Computed values

Calculations on LaPt2Ag3 (P6/mmm, no. 191) with r2SCAN yield a density of states N(E) averaged over approximately EF ± 0.4 eV of 0.331 states/eV per atom.
Calculations on a C_N center (site 1 of 2) in Zr4N3 (P-1, no. 2) (1 in 12) with PBEsol yield a density of states N(E) averaged over approximately EF ± 0.4 eV of 0.359 states/eV per atom.
With AM05, we obtain for a neutral P_Fe center in Nb4FeP (P4/mcc, no. 124) (24-atom cell) a density of states N(E) averaged over approximately EF ± 0.4 eV of 0.897 states/eV per atom.
With LDA, we obtain for Ba2IrMnO6 (Fm-3m, no. 225) a density of states N(E) averaged over approximately EF ± 0.4 eV of 0.659 states/eV per atom, a degree of spin polarisation around EF of 46.58 % and a maximum atom-resolved spin moment of 3.165 Bohr magnetons.
With optB88-vdW, we obtain for a Ti_Pt center (next to 2 Cu and 10 Pt) in Pt7Cu (Fm-3m, no. 225) (1 in 28) a density of states N(E) averaged over approximately EF ± 0.4 eV of 1.009 states/eV per atom.
Calculations on Sr8Ca2B6PN11 (P4mm, no. 99) with HSE06 yield a density of states N(E) averaged over approximately EF ± 0.4 eV of 0.206 states/eV per atom.
With r2SCAN, we obtain for a neutral v_Cu center (4-fold site) in CaCu2Al2 (I4/mmm, no. 139) (30-atom cell) a density of states N(E) averaged over approximately EF ± 0.4 eV of 0.443 states/eV per atom.
Calculations on a Ca_Sr center in Sr2Au3Al6 (P31m, no. 157) (1 in 6) with HSE06 yield a density of states N(E) averaged over approximately EF ± 0.4 eV of 0.335 states/eV per atom.
Calculations on a Ta_Yb center in Yb3Pd4 (R-3, no. 148) (1 in 12) with HSE06 yield a density of states N(E) averaged over approximately EF ± 0.4 eV of 0.524 states/eV per atom.
With PBEsol, we obtain for a neutral v_Sc center (site 3 of 3) in Sc5ZrSb6 (C2/m, no. 12) (48-atom cell) a density of states N(E) averaged over approximately EF ± 0.4 eV of 0.288 states/eV per atom.
Calculations on Ti substituting for Nb in NbPd3Zn2 (P4/mmm) (1 in 4) with HISS yield a density of states N(E) averaged over approximately EF ± 0.4 eV of 0.310 states/eV per atom.
With LDA, we obtain for a Ni_Co center (next to 12 Co) in Ru2RhCo5 (P3m1, no. 156) (20% Ni) (remark: doubtful) a density of states N(E) averaged over approximately EF ± 0.4 eV of 1.284 states/eV per atom, a degree of spin polarisation around EF of -14.77 %, a net spin magnetisation per cell of 4.688 Bohr magnetons and a maximum atom-resolved spin moment of 1.690 Bohr magnetons.